DFT results

alpha-NaAlO2 (R-3m) / r2SCAN / mean atoms-in-molecules (AIM) charge on Na: 0.86 e / mean atoms-in-molecules (AIM) charge on Al: 2.58 e / mean atoms-in-molecules (AIM) charge on O: -1.72 e